Calculated properties

Within r2SCAN, AgRuY2 (Fm-3m, no. 225) is found to have an energy of formation of -0.3 eV/atom.

Cr2BiCaO8 (F222, no. 22) was studied in r2SCAN+U, where its energy of formation equals -2.0 eV/atom.

Pd4HfSc5 (P4/mmm, no. 123) was studied in r2SCAN, where its energy of formation equals -0.7 eV/atom.

Ca3AsP (P21/c, no. 14) was studied in r2SCAN+rVV10, where its energy of formation equals -1.3 eV/atom.

HgK2S2 (Pbcm, no. 57) was studied in r2SCAN+rVV10, where its energy of formation equals -1.0 eV/atom.

Within r2SCAN+U+rVV10, MnGaBrCl4 (C2/m) is found to have an energy of formation of -1.3 eV/atom.

TiCu2S3 (C2/m, no. 12) was studied in r2SCAN, where its energy of formation equals -0.9 eV/atom.

Ag8Ca3 (Im-3m, no. 229) was studied in r2SCAN, where its energy of formation equals -0.2 eV/atom.

Within r2SCAN, MoCr2 (Fd-3m) is found to have an energy of formation of 0.3 eV/atom.

Within r2SCAN, AgPd2Y (P4/mmm, no. 123) is found to have an energy of formation of -0.7 eV/atom.

SnHg2Cs2I4 (I4/mmm, no. 139) was studied in r2SCAN+rVV10, where its energy of formation equals -1.0 eV/atom.

Within r2SCAN+rVV10, EuKI3 (Cmcm, no. 63) is found to have an energy of formation of -1.8 eV/atom.

Ga2Pd2Ir (Cmmm, no. 65) was studied in r2SCAN, where its energy of formation equals -0.5 eV/atom.

Within r2SCAN+rVV10, C7H6CuN5 (P21) is found to have an energy of formation of 0.1 eV/atom.

Within r2SCAN, Pu3Ba4O10 (I4/mmm, no. 139) is found to have an energy of formation of -3.2 eV/atom.

ScPO4 (P63mc, no. 186) was studied in r2SCAN, where its energy of formation equals -3.0 eV/atom.

AgPdTe4 (P2/m) was studied in r2SCAN+rVV10, where its energy of formation equals -0.2 eV/atom.

Within r2SCAN+rVV10, CdSb2Se4 (C2/m) is found to have an energy of formation of -0.4 eV/atom.

Within r2SCAN, AgIr3Ba4 (Pm, no. 6) is found to have an energy of formation of -0.2 eV/atom.

Within r2SCAN, Mn5Ga2Si (I4/mmm) is found to have an energy of formation of -0.2 eV/atom.

Within r2SCAN, RuNiCa2Si2 (P-4m2, no. 115) is found to have an energy of formation of -0.6 eV/atom.

Within r2SCAN, KRuInH6 (P312) is found to have an energy of formation of -0.2 eV/atom.

FeNiLa2O6 (C2/m, no. 12) was studied in r2SCAN+U, where its energy of formation equals -2.7 eV/atom.

Within r2SCAN+rVV10, Rb2MgTlSb2 (Ibam) is found to have an energy of formation of -0.5 eV/atom.